Sn2CO6 in C2 by DFT (LDA) (remark: doubtful) → mh* (harmonic average over directions) 5.110 mₑ
CdHgZn2Te4 in R3m, +1.5% biaxial strain in the (0001) plane by DFT-PBEsol → mean atomic volume 31.7 Å³ per atom